First-principles data

EAM (force field) run on FeCoPt2 [Pmmm], (110) surface, 6.6 Å film finished: surface energy per unit area = 2.45 J/m2
r2SCAN run on B2NP [P3m1], (11-20) facet, 5.8-Å-thick slab (remark: doubtful: it includes the strain energy of another functional's geometry) finished: surface energy per unit area = -0.48 J/m2
r2SCAN run on beta-AuSe, (010) facet, 5.6-Å-thick slab (remark: doubtful: it includes the strain energy of another functional's geometry) finished: surface energy per unit area = 0.82 J/m2
RPBE run on BiPb [Fm-3m], (001) facet, 9.6-Å-thick slab (remark: doubtful: it includes the strain energy of another functional's geometry) finished: surface energy per unit area = 0.17 J/m2
vdW-DF-cx run on Ge3C [P3m1], (11-20) facet, 7.2-Å-thick slab (remark: doubtful: it includes the strain energy of another functional's geometry) finished: surface energy per unit area = 0.63 J/m2
PBEsol run on Ni9Fe2Mn [P-3m1], (0001) facet, 6.1-Å-thick slab finished: surface energy per unit area = 2.45 J/m2
r²SCAN+rVV10 run on WGe2 [I4/mmm], (001) surface, 8.2 Å film (remark: doubtful: it includes the strain energy of another functional's geometry) finished: surface energy per unit area = 1.88 J/m2
PBE run on W2GeSi3 [Amm2], (010) facet, 9.2-Å-thick slab finished: surface energy per unit area = 2.05 J/m2
r2SCAN run on KAuS [Cmcm], (100) surface, 6.3 Å film finished: surface energy per unit area = 0.22 J/m2
PET-OMat-S (machine-learned potential) run on In [R-3m], (0001) facet, 14.2-Å-thick slab finished: surface energy per unit area = 0.26 J/m2 [experimental value: In (I4/mmm): mean surface energy 0.63 J/m² (generally measured just below melting point)]
MACE-MPA-0 (machine-learned potential) run on Hg4CdS5 [R3m], (11-20) facet, 8.3-Å-thick slab finished: surface energy per unit area = 0.18 J/m2
PET-OMAD-S+D3(BJ) (machine-learned potential) run on NbAs2 [C2/m], (110) facet, 9.3-Å-thick slab finished: surface energy per unit area = 2.08 J/m2
MACE-MPA-0 (machine-learned potential) run on rock-salt ZrN, (001) facet, 9.1-Å-thick slab finished: surface energy per unit area = 1.38 J/m2
PBEsol run on Al2GaN3 [Cmc2_1], (100) facet, 4.7-Å-thick slab finished: surface energy per unit area = 2.51 J/m2
PBEsol run on In3NAs2 [Imm2], (100) surface, 8.1 Å film finished: surface energy per unit area = 0.56 J/m2
SevenNet-l3i5 (machine-learned potential) run on B2 NiAl [Pm-3m], (110) surface, 10.0 Å film finished: surface energy per unit area = 1.50 J/m2